{"compound": "La5Sc4In4", "space_group": "I4/m", "method": "DFT-r2SCAN", "zz component of the Sc electric-field-gradient tensor in its principal axis system [×10²¹ V/m²]": 1.65, "Sc quadrupolar asymmetry parameter η_Q": 0.44, "Sc quadrupolar coupling constant C_Q (absolute value) [MHz]": 8.76, "highest Sc NQR frequency [MHz]": 1.84, "zz component of the In electric-field-gradient tensor in its principal axis system [×10²¹ V/m²]": 5.51, "In quadrupolar asymmetry parameter η_Q": 0.03}
{"compound": "Mg3Si2As4", "space_group": "C2/c", "method": "DFT-r2SCAN", "zz component of the Si electric-field-gradient tensor in its principal axis system [×10²¹ V/m²]": -2.83, "Si quadrupolar asymmetry parameter η_Q": 0.44}